First-principles data

Crystal	Space group	System	Theory	Remark	Result	expt.
Cd3SeS2	Cmc21	(110) surface, 12.6 Å film	HSE06@PBE	-	ionization potential (IP) 6.58 eV	-
orthorhombic WMoTe4	Pmma	nanosheet, 2-layer	HSE06@PBE	-	EA 3.44 eV	-
InGaO3	R32	-	PBE	-	direction-averaged optical dielectric constant 4.925; polarization-averaged long-wavelength refractive index 2.219	-
monoclinic Ga5AsSb4	Cm	-	PBEsol	-	K0 54 GPa	-
monoclinic Ga2GeSiO7	Cm	-	MACE-MPA-0 (machine-learned potential)	-	atomic volume 11.4 Å^3/atom	-
TaNbRu2	P4/mmm	(110) surface, 6.5 Å film	PBE	-	mean nearest-neighbour (NN) spacing 2.666 Å; separation of the film's two opposite outermost atomic planes 4.481 Å; minimum atomic pair distance r_min 2.618 Å	-
cubic Be4Se3S	P-43m	bromine substituting for sulfur (BrS), substituted fraction x = 1/4	PBE	doubtful	total spin magnetic moment of the cell 0.107 μB; highest spin moment of any atom 0.004 μB	-
Sb2S3	-	sheet	LDA	-	ionization potential (IP) 6.22 eV	-
PdF4	I41md	(100) surface, 6.6 Å film	HSE06@PBE	-	ionization potential (IP) 10.27 eV	-
Bi4Te2Se	R-3m	(11-20) surface, 11.0 Å film	PBEsol	-	surface formation energy 0.54 J/m2	-
monoclinic HfCl4	P2/c	-	MACE-MPA-0 (machine-learned potential)	doubtful: it includes the strain energy of another functional's geometry	E_form -1.97 eV atom⁻¹	formation enthalpy = -237 kcal/mol (298 K)
triclinic GaAl5P6	P1	neutral oxygen interstitial (O_i), 48-atom supercell, elemental reference states	SevenNet-l3i5 (machine-learned potential)	-	formation energy -1.81 eV	-
TaWMo	Fmm2	(100) surface, 7.9 Å film	PBEsol	-	surface formation energy 3.79 J/m2	-
IrCoAl2	P4/mmm	-	PBEsol	-	E_form -0.79 eV atom⁻¹	-
orthorhombic NbMoSe4	Pmma	nanosheet, 4-layer	LDA	doubtful: the cell may not be fully relaxed	workfunction 5.94 eV	-
orthorhombic Ga2Al3Sb5(100) surface	Imm2	4.4 Å thin film	r2SCAN	-	surface formation energy 0.51 J/m2	-
tetragonal Pb2TeS	P4/mmm	-	LDA	-	atomic volume 28.8 Å^3/atom	-
BSb	Fmm2	sheet, 2 layers	LDA	doubtful: the cell's symmetry or starting geometry may have kept it from a lower structure	workfunction 4.57 eV	-
TiSn2Se6	R-3	neutral Sn-on-Se antisite, 36-atom cell, from the pure elements	PET-OMat-S (machine-learned potential)	doubtful: it includes the strain energy of another functional's geometry	formation energy 0.08 eV	-
TaMo	Cmmm	(010) surface, 7.0 Å film	PBE	-	surface formation energy 2.64 J/m2	-
trigonal Hf2CrN3(10-10) surface	P-3m1	11.0 Å thin film	RPBE	doubtful: it includes the strain energy of another functional's geometry	surface formation energy 2.37 J/m2	-
rhombohedral AlInS3	R3c	-	PBEsol	-	vL (polycrystal) 5.854 km s⁻¹; isotropic aggregate VS 3.097 km s⁻¹; Debye temperature from elastic wave velocities 384.5 K	-
rocksalt LiH(110) surface	-	4.2 Å thin film	PBE	-	EA 1.36 eV	-
cubic SeS3	Im-3m	-	LDA	doubtful: the cell and its end members may not have kept one structure	mixing enthalpy (reference states: S and Se, both in space group Pm-3m) 15.89 meV atom⁻¹	-